According to r2SCAN, GaCaN (space group P4/nmm) (r2SCAN structure) has a mean Fermi velocity vF of 9.21 ×10⁵ m/s. At the r2SCAN level, dicalcium nitride (space group R-3m) (r2SCAN structure) (remark: without dispersion, so weakly bound layers or chains may lie too far apart) shows a mean Fermi velocity vF of 5.28 ×10⁵ m/s. At the PBEsol level, ReBe2 (space group P63/mmc) (r2SCAN structure) shows a mean Fermi velocity vF of 6.15 ×10⁵ m/s. According to r2SCAN, Zr5Sb3Se (space group P63/mcm) (r2SCAN structure) has a mean Fermi velocity vF of 3.75 ×10⁵ m/s.